{"formula": "monoclinic HfO2", "sg": "P21/c", "case": "La on Hf's site next to interstitial Cu, charge 0, atom: Cu with 5 O at 1.96 to 2.49 Å and 3 Hf at 2.50 to 2.79 Å, part of the defect", "xc": "r2SCAN meta-GGA", "QTAIM atomic charge of Cu in the ground state [e]": 0.64}
{"formula": "Si(100)-(2×1), with one H on each dimer atom", "case": "C atom (in C5H7NiO2; bonded to 3 H and C; one of 2 alike) of the adsorbed product of the step Si-H* + Ni(acac)2 → Si-Ni(acac)* + Hacac, coverage 0.85 per nm²", "xc": "r2SCAN+rVV10", "remark": "the product may have lower forms", "d_C-H [Å]": 1.09, "carbon–carbon bond length [Å]": 1.50, "height above the topmost non-hydrogen atom of the adsorbate-free surface [Å]": 4.2}
{"formula": "Ge (germanium)", "sg": "Fd-3m", "case": "ordered alloy with B substituting for 1 of 16 Ge atoms, neutral Ge15B cell of symmetry F-43m, in shear on (111) along [11-2], other stresses relaxed", "xc": "r2SCAN meta-GGA", "ΔV/V0 at shear strain γ = 1.4% [%]": 0.0, "ΔV/V0 at shear strain γ = 3.5% [%]": 0.0, "ΔV/V0 at shear strain γ = 7% [%]": -0.1, "ΔV/V0 at shear strain γ = 10.5% [%]": -0.1, "ΔV/V0 at shear strain γ = 14% [%]": -0.2, "ΔV/V0 at shear strain γ = 17.5% [%]": -0.2}
{"formula": "Si-Ge bond oxidation in an aqueous medium with HO2⁻ as the oxidant (SiGe represented by a Si(OH)2F-GeH3 cluster)", "case": "3 further explicit waters, etchant at 1 mol/L, multistep oxidation", "xc": "ωB97M-V/C-PCM//B3LYP-D4", "remark": "this method missed its lab check; the vibrations don't confirm a saddle", "free energy of the Si–O bond-forming transition state TS1 relative to the isolated reactants at 25 °C [kJ mol⁻¹]": 3.2}
{"formula": "Al7BN8", "sg": "Cm", "case": "point defect Cr_B, an ordered alloy", "xc": "r2SCAN meta-GGA", "nearest-neighbour distance dNN of Cr (neighbour: N), charge +3 [Å]": 1.75, "distance of the Cr atom from the lattice site, charge +3 [Å]": 0.08, "nearest-neighbour distance dNN of Cr (neighbour: N), charge 0 [Å]": 1.98, "distance of the Cr atom from the lattice site, charge 0 [Å]": 0.18, "nearest-neighbour distance dNN of Cr (neighbour: N), charge -1 [Å]": 2.04, "distance of the Cr atom from the lattice site, charge -1 [Å]": 0.17}
{"formula": "H at an interstitial site near the interface between (001)-oriented bixbyite In2O3 and an amorphous Al2O3 overlayer", "case": "2.6 Å into the bixbyite In2O3 from interface 2, bonded to 1 O at charge +1, bonded to 1 In at charge -1", "xc": "HISS", "remark": "one site in one model; shallow levels aren't counted", "stable net charge for EF anywhere between Ev and Ec of bixbyite In2O3 [e]": 1}
{"formula": "MoSi2 (moly disilicide)", "sg": "I4/mmm", "case": "point defect Mo_i, in an open site, not as a dumbbell, lowest such form found", "xc": "r2SCAN meta-GGA", "defect relaxation volume (300-site supercell) [Å³]": 27.8, "Bader charge of the Mo interstitial [e]": -0.80}
{"formula": "InP (indium monophosphide)", "case": "nearest-neighbor Mg_In–N_P pair, in its lowest form at each charge", "xc": "r2SCAN meta-GGA", "minimum principal component of the elastic dipole tensor, charge state -1, Fermi level at the valence band maximum (positive for expansion) [eV]": -12.9, "middle of the three eigenvalues of the elastic dipole P, charge state q = -1, Fermi level pinned at the VBM, P > 0 for expansion [eV]": -12.9, "maximum eigenvalue of the elastic dipole tensor Pij for q = -1 and EF = E_VBM (positive = expansive) [eV]": -12.3}